Computed values

Al(acac)(CH$_3$)$_2$* → Al(acac)(CH$_3$)* + CH$_3$* on Mo(111), acac: acetylacetonate; rev-vdW-DF2 (remark: this method puts whole depositions too far uphill); reaction energy with each species adsorbed separately -0.34 eV
the reaction Ta(CH2)(CH3)* → Ta(CH3)* + CH2* on N-terminated ε-TaN(10-11); harmonic transition-state theory on r²SCAN+rVV10//rev-vdW-DF2 (remark: the same calculation in rev-vdW-DF2 missed its lab check on barriers); log10 of the rate constant of the forward reaction in s⁻¹ at 200 °C 7.3; log10 of the rate constant of the forward reaction in s⁻¹ at 300 °C 8.5; log10 of the rate constant of the forward reaction in s⁻¹ at 400 °C 9.4; log10 k$_b$ (s⁻¹ per site, unit coverages) at 300 °C 8.7
the reactant complex of the gas-phase oxidative addition Mo(CH2CHCHCH2)2 + SiH2Cl2 → Mo(CH2CHCHCH2)2(SiH2Cl)Cl, triplet; ωB97M-V//ωB97X-D3(BJ) (remark: not checked against measurements); enthalpy minus the summed enthalpies of the isolated reactants, all at 298 K -32.1 kJ mol⁻¹
SiO$_2$/GaN(1$\bar{1}$00), Si atom (bonded to 3 O at 1.54 to 1.59 Å; 3.0 Å from the defect's centre; 2.0 Å into the amorphous SiO2 from the interface) at an N vacancy (charge +3; 0.6 Å into the GaN from the interface) in a stack; HSE06 (remark: one small model of the interface; includes a wider rearrangement of the stack; atoms move off their sites); q$_{IAO}$(Si) in the ground state 1.87 e
single copper adatom at an A-type step, with its square microfacet, on Zn(0001); transition-state theory on r²SCAN+rVV10 (remark: this method missed its lab check on barriers; the adatom is metastable, as it's lower once it enters or rearranges the surface; only a scale, as the barrier is under 3 kT); interlayer mass-transport rate per path, hopping mechanism, downward, at 25 °C 1.8e+12 s⁻¹; interlayer mass-transport rate per path, hopping mechanism, downward, at 100 °C 1.8e+12 s⁻¹; interlayer mass-transport rate per path, hopping mechanism, downward, at 250 °C 1.8e+12 s⁻¹; interlayer mass-transport rate per path, hopping mechanism, downward, at 400 °C 1.9e+12 s⁻¹
alpha-quartz GeO$_2$ (P3$_1$21, trigonal), Y$_\text{Ge}$-N$_\text{O}$ pair, charge 0, spin 1, about C1 symmetry, nucleus: O with 2 Ge at 1.75 Å, 3.17 Å from the atom with the most spin; HSE06; net p-electron spin within the atom's projector augmented-wave sphere 0.006 electrons
GaN(0001), with NH2 on three in four of the top Ga atoms and NH3 on the rest, after adsorbing 1.0 HF per nm², removal of one surface atom as NH3(g), 1.05 nm² cell; r²SCAN+rVV10 (remark: not checked against measurements; an upper bound; the polar slab has an unscreened field); energy of removal at the most favourable site found, using surface ligands where any are needed 0.35 eV
Pca2₁ ZrO$_2$ with Ca on 6.25% and W on 6.25% of the cation sites, fully relaxed, one Zr$_{28}$Ca$_2$W$_2$O$_{64}$ SQS, lowest unconstrained polarization switching pathway found for 32 f.u.; HSE06 on r²SCAN+rVV10 geometries; computed bandgap (at the transition state) 4.2 eV